{"compound": "W atom inserted into amorphous LaAlO3", "system": "defect charge +5, E_F at mid-gap, mean over cells (lowest-energy site in each)", "method": "HSE06 on r²SCAN geometries", "remark": "not checked against measurements; a learned potential made the glass", "solution energy (against a free W atom) [eV]": -6.58}
{"compound": "amorphous SiO2 surface with a free OH density of 1.4 nm⁻²", "system": "one impact of a neutral 50 eV Ar atom, incident along the normal, aimed at a point 0.1 Å from the highest Si atom, on a line that passes 1.28 Å from O at the top and 1.96 Å from H 0.1 Å above the top, slab at 0 K", "method": "r²SCAN molecular dynamics", "remark": "not checked against measurements; the slab is thin for this impact; one trajectory, not a mean; a learned potential made the glass", "number of the slab's bonds left broken (between the atoms that remain, after relaxing)": 4, "number of new bonds in the slab (between the atoms that remain, after relaxing)": 4}
{"compound": "a bilayer of SnSSe (S-Sn-Se from the bottom) on PtSe2 in AbC CbA stacking", "system": "sites lettered from the bottom, anions in capitals, strained to a common lattice", "method": "optB86b-vdW", "remark": "not checked against measurements; rough, as the gap is nearly or fully closed; sensitive to the choice of valence shells", "energy relative to AbC AcB stacking [meV per unit cell]": 82.11, "interlayer spacing between the facing atomic planes [Å]": 3.643}
{"compound": "glassy Y2Si2O7", "system": "one triplet O2 molecule, closest guest–host pair O···O at 2.23 Å, in one cell's bottleneck centred 1.75 Å from the nearest atom of the glass without the guest", "method": "r²SCAN+rVV10", "remark": "not checked against measurements; a learned potential made the glass; bonds of the glass change; the search can miss sites where the gas takes an electron or reacts; what the saddle joins is unconfirmed; the barrier is only a lower bound for its path; the gas is partly an ion, which semilocal DFT favours; some of the gas's spin passes to the glass; one of the path's saddles is unconfirmed, so the barrier may be too low; a lower path may be missing", "barrier to permeation (highest point of the easiest path through the glass, relative to the free gas) [eV]": 2.69, "barrier to diffusion (highest point of the easiest path through the glass, relative to the lowest site) [eV]": 2.49, "zero-point correction to the barrier to permeation [eV]": 0.05}
{"compound": "adsorbate-free (10-10) surface of wurtzite-type ZnO", "system": "reaction SiH3(NiPr2) → SiH3* + NiPr2* (dissociative adsorption), 1.34 nm² slab cell", "method": "HSE06-D3(BJ)//r²SCAN+rVV10", "remark": "not checked against measurements; charge probably enters the slab's conduction band, so it's sensitive to the k-mesh and method; other bonds change too; the path was followed in a higher electronic state", "reaction energy (from the separated reactants to the product) [eV]": -0.87}
{"compound": "RhCl2(a) → RhCl(a) + Cl(a) on the Rh(211) surface with a preadsorbed phosphorus density of 3.7 atoms/nm²", "system": "simulation cell of 1.07 nm² in the surface plane", "method": "r²SCAN+rVV10//rev-vdW-DF2", "remark": "this method puts whole depositions too far uphill; the slab's lower magnetic state isn't used", "reaction energy (each species adsorbed separately) [eV]": -0.44}
{"compound": "amorphous indium zinc oxide with an atomic In:Zn ratio of 5:1", "system": "In atom (neighbours O at 2.00, 2.05, 2.09 and 2.13 Å; nearest metal Zn at 3.16 Å; 3.96 Å from the defect) at interstitial H (charge +1; as a hydroxyl; nearest metals In at 2.6 Å, In at 2.7 Å, In at 2.8 Å, In at 2.9 Å and In at 3.1 Å)", "method": "LAK on r²SCAN geometries", "remark": "such values missed their lab check, which had only other elements; a learned potential made the glass", "quadrupole coupling C_Q of ¹¹⁵In [MHz]": -257, "field-gradient asymmetry η": 0.39}
{"compound": "reaction Ru(cymene)(chd)* → Ru(cymene)* + chd* on Ru(0001) precovered with 3.8 NH per nm²", "system": "1.59 nm² cell, chd: 1,3-cyclohexadiene, cymene: p-cymene", "method": "harmonic transition-state theory on RPBE//rev-vdW-DF2", "remark": "the path may rise further; any barrier to entering the layer is left out; only an estimate, as no saddle converged; may be too fast, as any rise to the separated fragments isn't counted", "log10 of the reaction probability per collision from the gas (300 °C, if the layer doesn't block it)": -28.4}
{"compound": "surface-hydroxylated anatase TiO2(001) (4.7 OH_t/nm²)", "system": "Cl atom (bonded to Si, and to Ti of the surface; one of 2 alike) of intact adsorbed SiCl4, surface concentration Γ = 0.78 nm⁻²", "method": "r²SCAN ΔSCF on r²SCAN+rVV10 geometries", "remark": "its lab check passed, but had no case like this; the real surface's full reconstruction is left out", "core-level Cl 2p3/2 binding energy (from the vacuum level of the adsorbate-free surface, calibrated to one measured line) [eV]": 204.70}
{"compound": "HfO2(-111) (monoclinic, clean surface)", "system": "O atom (in C12H10Co2O6; bonded to C; one of 3 alike) of reacted dicobalt hexacarbonyl tert-butylacetylene (rearranged), surface concentration Γ = 0.76 nm⁻²", "method": "r²SCAN on r²SCAN+rVV10 geometries", "remark": "other products may be lower", "Bader charge of O (ground state) [e]": -1.15, "range of the initial-state O 1s shifts over the like atoms (highest less lowest) [eV]": 0.34}
{"compound": "α-alumina", "space_group": "No. 167", "system": "iron interstitial defect (Fe_i), neutral defect with 2 unpaired electrons", "method": "r²SCAN + T-matrix", "remark": "not checked against measurements; leaves out scattering by the defect's spin or reorientation", "lowest resonant phonon-scattering frequency (sharp or broad, from the scattering phase shifts) [THz]": 3.0}
{"compound": "amorphous indium zinc oxide with an atomic In:Zn ratio of 1:1", "system": "In atom (neighbours O at 2.09, 2.14, 2.17, 2.23 and 2.46 Å; H at 1.83 Å; nearest metal Zn at 2.80 Å; 1.83 Å from the defect) at an O vacancy holding two H (charge 0; as two H on metals; the missing O was bonded to 3 In and 1 Zn; nearest metals Zn at 1.9 Å, In at 2.1 Å, In at 2.2 Å, In at 2.8 Å and In at 3.0 Å)", "method": "DFT (r2SCAN)", "remark": "not checked against measurements; a learned potential made the glass; with the core hole its sign may differ", "initial-state In 1s binding-energy shift (relative to its element's mean in the defect-free film) [eV]": -0.05, "initial-state In 1s binding-energy shift (relative to the same atom without the defect) [eV]": -0.03}
{"compound": "anatase TiO2/SiO2 (100) superlattice", "system": "2/2 SL, fully relaxed, P2/m, a, b, c as in undistorted anatase", "method": "r²SCAN+rVV10", "remark": "this method missed its lab check", "soft-mode frequency along a [cm-1]": 411, "soft-mode frequency along b [cm-1]": 265, "soft-mode frequency along c [cm-1]": 327, "soft-mode share of the ionic permittivity along a": 0.31, "soft-mode share of the ionic permittivity along b": 0.19, "soft-mode share of the ionic permittivity along c": 0.29}
{"compound": "Ir(C2H4)2(acac) adsorbed on Ir(111) precovered with 2.5 acac per nm²", "system": "1.61 nm² cell, acac: acetylacetonate", "method": "rev-vdW-DF2", "remark": "this method missed its lab check on clean surfaces; it may split as it lands; it binds differently on the clean surface", "change in adsorption energy from the clean surface (positive if weaker) [eV]": 1.58}
{"compound": "SiC", "space_group": "P63mc", "system": "Ge on Si's site at the threading edge (a-type) dislocation, 4H polytype, Burgers vector 1/3⟨11-20⟩, line along [0001], glide plane (1-100), lowest core structure found, one defect per 10.1 Å of line", "method": "DFT (r2SCAN)", "distance from Ge to its nearest atom (at the core, charge 0) [Å]": 1.96, "Löwdin charge of Ge (at the core, charge 0) [e]": 0.70, "distance of its best site from the core's centre (charge 0) [Å]": 0.9, "excess Voronoi volume of its best site in the clean core (charge 0) [%]": 36.3}
{"compound": "GaAs (111)A (clean, 2x2 reconstruction)", "system": "reaction H2S(g) → SH* + H* (dissociative adsorption; SH goes to the Ga atom and H to the As atom) at two bonded surface atoms (bare Ga and bare As), 1.66 nm² slab cell", "method": "r²SCAN+rVV10", "zero-point correction to the activation barrier (from the adsorbed state) [eV]": -0.09, "zero-point correction to the transition-state energy (relative to the separated reactants) [eV]": -0.02, "zero-point correction to the adsorption energy before reaction [eV]": 0.07, "zero-point correction to the reaction energy (from the separated reactants to the product) [eV]": 0.03}
{"compound": "anatase TiO2 with 1 Gd for Ti and 1 F for O in 16 formula units", "system": "lowest arrangement found, stress-free, space group Pm, the ideal anatase cell's axes a ≤ b, single domain at 0 K and fixed strain", "method": "r²SCAN+rVV10 with PBEsol's Born charges and ε∞", "remark": "this method missed its lab check; functionals give different space groups; the cell is polar, so this may be a frozen ferroelectric's response", "mean static permittivity": 46.9, "static permittivity along a": 51.1, "static permittivity along b": 63.0, "static permittivity along c": 26.5}
{"compound": "NbAl3", "space_group": "I4/mmm", "system": "Pt migration by the vacancy mechanism, on Al's site, paired with a vacancy of Al, rich limits set by the pure elements or spontaneous vacancies, ignoring other compounds", "method": "DFT (r2SCAN)", "remark": "this method missed its lab check; diffusion in real samples may be far faster", "activation energy of diffusion with equilibrium vacancies (Nb-rich) [eV]": 4.15, "activation energy of diffusion with equilibrium vacancies (Al-rich) [eV]": 4.79}
{"compound": "a free-standing (101) film of 8 cation layers cut from polar orthorhombic (Pca21) ZrO2", "system": "polar axis c, with 1 HF taken up on each face per 37 Å² cell", "method": "r²SCAN+rVV10", "remark": "not checked against measurements; it may have no barrier to the lower form; sensitive to the arrangement of H; only metastable; the k-mesh can miss a band edge", "electron affinity (from the bulk band edge, polarization's positive face) [eV]": 2.35, "electron affinity (from the bulk band edge, polarization's negative face) [eV]": 4.31}
{"compound": "TiTaN2", "space_group": "No. 141", "system": "vacancy-mediated migration of cadmium, ordered compound, not a random alloy, X_N–V_N pair (X = migrating atom)", "method": "DFT (r2SCAN)", "Bader charge of Cd (at the transition state) [e]": -0.67, "magnetic moment of Cd (at the transition state) [μB]": 0, "relaxation volume (at the transition state) [Å³]": 21.2, "shortest Cd-N distance (at the transition state) [Å]": 2.27, "shortest Cd-Ti distance (at the transition state) [Å]": 2.39, "shortest Cd-Ta distance (at the transition state) [Å]": 2.48}
{"compound": "ScAl", "space_group": "No. 221", "system": "suspended (110)-oriented film, 1.91 nm in thickness,, 8-layer slab", "method": "DFT (r2SCAN)", "remark": "this method missed its lab check on elements' work functions", "work function [eV]": 3.61}
{"compound": "the transition state of the gas-phase protolysis Pt(MeCp)(CH3)3 + (CH3)3CNH2 → Pt((CH3)3CNH)(MeCp)(CH3)2 + CH4", "system": "singlet path", "method": "ωB97X-D3(BJ)", "magnitude of the imaginary frequency [cm-1]": 1462, "Pt-H distance (additional bond between the two reactants) [Å]": 1.94, "Pt-H Mayer bond order (additional bond between the two reactants)": 0.12, "total Hirshfeld charge on the first reactant's atoms [e]": 0.06}
{"compound": "β-gallium oxide", "system": "niobium substitutional on gallium (NbGa), q = +2 defect at the Ga(oct) position", "method": "HSE06 (partly with r²SCAN force constants) + T-matrix", "remark": "not checked against measurements; the defect's scattering is probably a little low; a charged defect's resonance can depend on the cell's size", "lowest resonant phonon-scattering frequency (sharp or broad, from the scattering phase shifts) [THz]": 2.7}
{"compound": "gas-phase ion-pair formation e⁻ + MgCp(OtBu) → Mg(OtBu)⁺ (rearranged) + Cp⁻ + e⁻", "method": "PBE0-D3(BJ)//ωB97X-D3(BJ)", "remark": "not checked against measurements", "thermochemical threshold energy at 0 K [eV]": 8.79}